Calculated properties

We ran DFT-r2SCAN on a neutral Sn vacancy in Ni2ZrSn (Fm-3m) (Sn-rich) (remark: ends as Ni on Sn's site beside a vacancy of Ni) and found that its formation energy E_f is 1.51 eV.
When a neutral fluorine-site vacancy in KSc₂F₇ (Cmmm) (site 8q at 0.19 0.14 0.5, F-rich) is calculated with DFT-r2SCAN, the formation energy E_f is 6.38 eV.
We ran DFT-r2SCAN on a neutral Ti vacancy in Cu2TiAl (Fm-3m) (Ti-rich) and found that its formation energy E_f is 1.44 eV.
When a neutral zinc-site vacancy in Zn₃Sb₄O₆F₆ (I4̄3m) (Zn-rich) is calculated with DFT-r2SCAN, the formation energy E_f is 4.48 eV.
We ran DFT-r2SCAN on a neutral B vacancy in YVB4 (Pbam) (site 4h at 0.21 0.81 0.5, B-rich) and found that its formation energy E_f is 2.95 eV.
When a neutral Cs vacancy in CsBC3ClF9 (P213) (Cs-rich) is calculated with DFT-r2SCAN, the formation energy E_f is 6.67 eV.
When a neutral arsenic-site vacancy in CdSiAsP (I2₁2₁2₁) (As-rich) is calculated with DFT-r2SCAN, the formation energy E_f is 2.81 eV.
When a neutral N vacancy in C14H12InN5O8 (Aea2) (site 8b at 0.18 0.04 0.19, N-rich) is calculated with r²SCAN+rVV10, the formation energy E_f is 0.86 eV.
We ran DFT-r2SCAN on a neutral osmium-site vacancy in Pm₂Ni₃OsGe₄ (P4̄m2) (Os-rich) and found that its formation energy E_f is 0.55 eV.
When a neutral antimony-site vacancy in rosiaite-type CaSb₂O₆ (Sb-rich) is calculated with DFT-r2SCAN, the formation energy E_f is 11.57 eV.
We ran r²SCAN+U on a neutral strontium-site vacancy in K2NiF4-type Sr₂MnO₄ (Sr-rich) and found that its formation energy E_f is 9.53 eV.
We ran r²SCAN+rVV10 on a neutral Se vacancy in In2SeS2 (I41md) (Se-rich) and found that its formation energy E_f is 1.67 eV.
We ran DFT-r2SCAN on a neutral lutetium-site vacancy in Lu₂Cu₂O₅ (Pna2₁) (site 4a at 0.21 0.22 0.33, Lu-rich) and found that its formation energy E_f is 11.13 eV.
When a neutral scandium-site vacancy in half-Heusler ScPtSb (Sc-rich) is calculated with DFT-r2SCAN, the formation energy E_f is 3.58 eV.
When a neutral oxygen-site vacancy in Li₈TaNb₇O₂₄ (R3) (site 9b at 0.02 0.17 0.22, O-rich) is calculated with DFT-r2SCAN, the formation energy E_f is 6.32 eV.
When a neutral silicon-site vacancy in Cd₂GeSiP₄ (I4̄) (Si-rich) is calculated with DFT-r2SCAN (remark: ends as P on Si's site beside a vacancy of P), the formation energy E_f is 2.30 eV.
When a neutral manganese-site vacancy in Mn₆Ga₂₉ (P1̄) (site 2i at 0.0 0.34 0.34, Mn-rich) is calculated with DFT-r2SCAN, the formation energy E_f is 1.22 eV.
When a neutral scandium-site vacancy in YSc₄Al₅ (P4/mmm) (site 2g at 0 0 0.21, Sc-rich) is calculated with DFT-r2SCAN, the formation energy E_f is 1.24 eV.
When a neutral nitrogen-site vacancy in MgB₉N (R3̄m) (N-rich) is calculated with DFT-r2SCAN, the formation energy E_f is 6.32 eV.
When a neutral oxygen-site vacancy in ZnFeSn₂O₆ (P1) (site 1a at 0.55 0.4 0.36, O-rich) is calculated with r²SCAN+U, the formation energy E_f is 4.10 eV.
We ran r²SCAN+rVV10 on a neutral palladium-site vacancy in LaPdSb₂ (P4/nmm) (Pd-rich) and found that its formation energy E_f is 0.93 eV.
When a neutral gallium-site vacancy in chalcopyrite In₀.₅Ga₀.₅As (Ga-rich) is calculated with r²SCAN+rVV10, the formation energy E_f is 3.58 eV.
When a neutral chromium-site vacancy in Mg₃Cr₂Al₁₈ (Fd3̄m) (Cr-rich) is calculated with DFT-r2SCAN, the formation energy E_f is 1.64 eV.
We ran DFT-r2SCAN on a neutral La vacancy in LaCuSi (P63/mmc) (La-rich) and found that its formation energy E_f is 4.40 eV.
We ran DFT-r2SCAN on a neutral zinc-site vacancy in YZnSn₂ (P4/nmm) (Zn-rich) and found that its formation energy E_f is 0.51 eV.
We ran r²SCAN+rVV10 on a neutral oxygen-site vacancy in Hg₃(BO₃)₂ (R3̄c) (O-rich) and found that its formation energy E_f is 3.64 eV.
We ran DFT-r2SCAN on a neutral silicon-site vacancy in Cr₃Si (Pm3̄n) (Si-rich) and found that its formation energy E_f is 4.12 eV.
When a neutral P vacancy in Zr4NiP (P4/mcc) (P-rich) is calculated with DFT-r2SCAN, the formation energy E_f is 3.39 eV.
We ran DFT-r2SCAN on a neutral strontium-site vacancy in SrPd₂Si₂ (I4/mmm) (Sr-rich) and found that its formation energy E_f is 3.59 eV.
We ran r²SCAN+rVV10 on a neutral Cd vacancy in Mg2CdSe3 (Cc) (Cd-rich) and found that its formation energy E_f is 4.35 eV.
We ran r²SCAN+rVV10 on a neutral germanium-site vacancy in MgCdGe₂As₄ (I4̄) (site 2b at 0 0 0.5, Ge-rich) (remark: ends as As on Ge's site beside a vacancy of As) and found that its formation energy E_f is 1.81 eV.
When a neutral H vacancy in PHF4 (P21/c) (H-rich) is calculated with r²SCAN+rVV10, the formation energy E_f is 1.61 eV.